First-principles data

| Crystal | Symmetry | Case | Method | Result |
|---|---|---|---|---|
| monoclinic KHO | P2₁, No. 4 | - | PBEsol | frequency of the highest optical mode at Γ in the computed cell 3279 cm^-1 |
| tetragonal Rb₂MoF₄Br₂ | I4/mmm, No. 139 | - | r²SCAN | volume 23.8 Å3/atom |
| trigonal Al₂BP₃ | P3m1, No. 156 | (0001) biaxial strain, ε_∥ = -1.5%, ε_⊥ = 0 | HSE06 | calculated band gap E_g 1.62 eV |
| triclinic Zn₆S₂TeSe₃ | P1, No. 1 | - | DD-RSH-CAM | calculated minimum direct band gap 2.955 eV |